Computed values

Compound, Space group, System, Theory, Remark, Result
"SiMe3(OMe) adsorbed on hydroxylated anatase TiO2(001), with 4.7 terminal OH per nm²", -, "molecular adsorption, coverage 0.78 nm⁻²", r2SCAN+rVV10, the real surface's reconstruction is left out, net Bader charge on the adsorbate 0.06 e; vacuum level shift on adsorption -0.50 eV
splitting of chemisorbed CH₂C into adsorbed CH₂ and adsorbed C on C54-TiSi₂(111) terminated by Si, -, -, harmonic transition-state theory on r2SCAN+rVV10//rev-vdW-DF2, the same calculation in rev-vdW-DF2 missed its lab check on barriers, log10 of the forward rate constant in s⁻¹ (200 °C) -0.1; log10 of the forward rate constant in s⁻¹ (300 °C) 2.2; log10 of the forward rate constant in s⁻¹ (400 °C) 3.9
"Mo(110), with half a layer of O in threefold hollows (2×1)", -, "N atom (bonded to H and 2 C, and to Mo of the surface; donating an H bond to O) of intact adsorbed HNMe2, coverage 0.89 per nm²", r2SCAN on r2SCAN+rVV10 geometries, -, "Bader charge of N (ground state) -1.17 e; Bader charge of N (with the core hole, counting its charge) -1.21 e; adsorbate's gain of Bader electrons with the core hole (which overstates the charge transfer) 0.33"
clean hexagonal La₂O₃(0001), -, "C atom (in C2H6N; bonded to 3 H and N) of the adsorbed product of the step SiMe3(NMe2) → SiMe3* + NMe2*, surface coverage 0.83 nm⁻²", PBEsol ΔSCF on r2SCAN+rVV10 geometries, "its lab check passed, but had no case like this; the product may have lower forms; a little less sure, as it converged slowly", "core-level C 1s binding energy (from the vacuum level of the adsorbate-free surface, calibrated to one measured line) 289.69 eV"
gaseous TeF2, -, -, PBE0-D3(BJ), -, dipole moment 2.65 D; HOMO energy -6.72 eV; theoretical HOMO-LUMO gap 3.94 eV; zero-point energy 9.0 kJ/mol; standard entropy at 298 K 281 J/(mol K); harmonic wavenumber of the strongest infrared band 638 cm-1
4H-SiC, P6₃mc, "point defect Ga_C, 4H structure, defect on C_h with net charge +1 and 2 unpaired electrons", GGA-PBEsol, "its small supercell probably lowers the symmetry; from a small supercell, whose images affect the defect strongly; sensitive to a small gap between the defect's levels", on-site force constant of Ga (softest direction) 13.8 eV/Å²; on-site force constant of Ga (intermediate direction) 14.4 eV/Å²; on-site force constant of Ga (stiffest direction) 21.1 eV/Å²
a-InGaZnO (In:Ga:Zn = 10:1:1), -, "Zn atom (bonded to 4 O; 3.51 Å from the defect) at an O vacancy holding one H (charge -1; as H on metal; the missing O was bonded to 4 In; nearest metals In at 2.2 Å, In at 2.4 Å, In at 2.5 Å, In at 2.6 Å and In at 2.6 Å)", r²SCAN, "not checked against measurements; a learned potential made the glass; it may ionize in a larger cell; metals trap two of the electrons, and in HSE06 such forms are almost never as stable as charge +1; without the cell's charged background, about 0.2 eV higher per unit of positive charge; with the core hole its sign may differ", initial-state Zn 1s binding-energy shift (relative to its element's mean in the defect-free film) 0.35 eV; initial-state Zn 1s binding-energy shift (relative to the same atom without the defect) 0.07 eV
"N2H4 adsorbed on bare NiSi(010), in the setting Pnma, whose b is the shortest axis", -, "coverage 0.89 per nm², intact", rev-vdW-DF2, "not checked against measurements; the thin slab distorts; the surface is metastable, as it has a lower form; at best metastable, as a reacted form is lower in r2SCAN+rVV10", adsorption energy (negative if bound) -1.39 eV
aqueous deprotonation H₃P₂O₇⁻ → H₂P₂O₇²⁻ + H⁺, -, "ligand, in any protonation state: pyrophosphate", ωB97M-V/C-PCM//B3LYP-D4 with no outer waters and a literature proton hydration energy, the same calculation in ωB97M-V/SMD missed its lab check, pKa at 25 °C 2.7
Ca-Hf co-doped wurtzite AlN with 8.33% Ca and 8.33% Hf on the cation sites, -, "film orientation (0001), -3% biaxial strain, Al₄₀Ca₄Hf₄N₄₈ simulation cell, one quasi-random structure", r2SCAN+rVV10, -, volume per cation site 21.56 Å³; c/a ratio 1.661; mean internal parameter u 0.3762; mean in-plane stress (positive if tensile) -12.5 GPa
CrB-type NbB, -, -, LAK, not checked against measurements, Fermi surface area summed over both spins 21.2 Å⁻²; mean Fermi velocity 7.07 ×10⁵ m/s; density of states at the Fermi level 0.225 states/(eV atom)
gas-phase reaction e + SiCl₃(NSi₂H₆) → SiCl₂(NSi₂H₆) + Cl⁺ + 2e, -, -, r2SCAN-D4//ωB97X-D3(BJ), not checked against measurements, thermochemical threshold energy at 0 K 17.66 eV
β-Si₃N₄, -, "point defect Nᵢ, charge state 0, C1 symmetry, close to Cs", HSE06 at r2SCAN's lattice, -, bond length N-N (at the defect) 1.306 Å
gaseous octafluorocyclobutane (C4F8), -, "F atom (bonded to C; one of 8 alike), single molecule in vacuum", r2SCAN+rVV10, -, bond length F-C 1.34 Å
rutile GeO2, P42/mnm, "interstitial H, charge +1, Cs symmetry, local vibrational mode: the 2nd highest of 4, a bend or wag of H across its bond to O", r²SCAN, -, harmonic wavenumber 1270 cm-1; harmonic wavenumber (D in place of the defect's H) 923 cm-1; harmonic wavenumber (¹⁸O in place of ¹⁶O at an O 0.99 Å from the defect's H) 1268 cm-1
aqueous reaction HF + H16Si10 (SMILES [SiH2]1[SiH]2[SiH2][SiH]3[SiH2][SiH]1[SiH2][SiH]([SiH2]2)[SiH2]3) → H17FSi10 (SMILES F[SiH2][SiH]1[SiH2][SiH]2[SiH2][SiH2][SiH2][SiH]([SiH2]1)[SiH2]2), -, "pure water as a continuum only, non-dissociated solutes at 1 mol/L", DLPNO-CCSD(T)/CBS//B3LYP-D4 plus ωB97M-V/SMD solvation, checked against only a few measurements; the continuum hydrates HF too weakly, Gibbs energy of reaction at 25 °C -54.3 kJ/mol
amorphous AlN, -, "one Kr atom, at one cell's lowest site, centred 0.85 Å from the nearest atom of the undisturbed glass, closest contact Kr to Al 2.40 Å", r2SCAN+rVV10, not checked against measurements; a learned potential made the glass; bonds of the glass change, "solution energy (from the free gas, negative if bound) 4.31 eV; zero-point correction to the solution energy 0.03 eV"
gas-phase reaction CH3CH2OH + cyclo[OSiH2OSiH2] → CH3CH2OSiH2OSiH2OH, -, second reactant: a molecular model of a siloxane ring of two Si; surface modeled: silica, ωB97X-D3(BJ), -, "activation entropy at 298 K and 1 bar (from separated reactants, singlet path) -164.8 J/(mol K); zero-point contribution to the activation enthalpy (from separated reactants, singlet path) 1.5 kJ/mol"
gas-phase dissociation PbMe2 → PbMe + CH3, -, -, r2SCAN-D4//ωB97X-D3(BJ), not checked against measurements, bond dissociation energy at 0 K 1.69 eV
Ni(iPr-amd)2 adsorbed on Al/Ni-terminated NiAl(110) precovered with 0.6 iPr-amd per nm², -, "1.64 nm² cell, iPr-amd: N,N'-diisopropylacetamidinate", RPBE//rev-vdW-DF2, the same calculation in rev-vdW-DF2 missed its lab check on clean surfaces; it binds differently on the clean surface, change in adsorption energy from the clean surface (positive if weaker) -0.22 eV
"S–Kr pair (neutral atoms, isolated)", -, "lowest electronic state found, unrestricted calculation", scalar-relativistic r2SCAN, -, net number of unpaired spins (1.8 Å apart) 0.00; net number of unpaired spins (2 Å apart) 0.00; net number of unpaired spins (2.2 Å apart) 0.00; net number of unpaired spins (2.4 Å apart) 2; net number of unpaired spins (2.6 Å apart) 2; net number of unpaired spins (2.8 Å apart) 2
clean Ir(111), -, "surface Ir atom (bonded to 9 Ir, and to 2 C of the adsorbate; 0.2 Å above the adsorbate-free surface's top heavy atom; one of 2 alike) beside intact adsorbed pyrrole, surface coverage 0.98 nm⁻²", r2SCAN+rVV10, -, shortest bond length Ir-Ir 2.70 Å; longest bond length Ir-Ir 2.86 Å; shortest bond length Ir-C (to the adsorbate) 2.11 Å; longest bond length Ir-C (to the adsorbate) 2.17 Å
a-InGaZnO (In:Ga:Zn = 1:1:2), -, "Zn atom (bonded to 3 O and 1 H; to 4 O without the defect; 1.77 Å from the defect) at an O vacancy holding one H (charge +1; as H on metal; the missing O was bonded to 1 Ga and 2 Zn; nearest metals Ga at 1.8 Å, Zn at 2.0 Å, Zn at 2.5 Å, Zn at 3.5 Å and Zn at 3.7 Å)", r²SCAN, "not checked against measurements; a learned potential made the glass; without the cell's charged background, about 0.2 eV higher per unit of positive charge; with the core hole its sign may differ", initial-state Zn 1s binding-energy shift (relative to its element's mean in the defect-free film) 0.57 eV; initial-state Zn 1s binding-energy shift (relative to the same atom without the defect) 0.97 eV
GaP, F-43m, "Si on P's site at the antiphase boundary on (110), after sliding sideways from the ideal structure, charge -1", r2SCAN (VASP), not checked against measurements; the reference site may not be converged, "segregation energy (on the site nearest the fault plane, negative if bound) -0.522 eV"